formula	space group	method	remark	result
titanium diphosphide	Pnma	r2SCAN	metallic, and in good metals electrons carry most of the heat	electronic thermal conductivity LσT at 300 K (Wiedemann–Franz) 15 W/(m K); B/G ratio 1.43; speed of longitudinal sound waves 7.86 km/s; transverse speed of sound 4.73 km/s; mean sound velocity vm 5.23 km/s; θ_Debye 642 K; minimum lattice contribution to the thermal conductivity 1.6 W/(m K)
MgTi5	Cm	r2SCAN	-	Vzz at the Mg nucleus 1.45 ×10²¹ V/m²; η of the EFG at Mg 0.49; Mg NQCC (absolute value) 6.96 MHz; highest ν_NQR(Mg) 2.00 MHz
MoPd6Ga	P4/mmm	r2SCAN	-	mean Bader atomic volume of molybdenum 13.4 Å³; mean Bader atomic volume of palladium 15.4 Å³; mean Bader atomic volume of gallium 12.4 Å³
CoPt4Zn	P4/mmm	r2SCAN	-	calculated bandgap energy 0.0 eV
Ba2SrO3	Fddd	r2SCAN	-	ΔHf -2.8 eV atom⁻¹
Na3Ce2Cl8	C2/m	r2SCAN+U	-	distance between the nearest sodium and chlorine atoms 2.74 Å; distance between the nearest cerium and chlorine atoms 2.78 Å
Zr2Ti2In	I4/mmm	r2SCAN	-	ΔHf -0.1 eV atom⁻¹
MnFeSiO4	Pnma	r2SCAN+U	-	bulk modulus 136 GPa